Simulation summary

Formula  Space group  Case  Method  Mean transverse strain [%]
In₂AlSb₃  I4/mmm  +3% uniaxial strain along [110]  r2SCAN  -0.594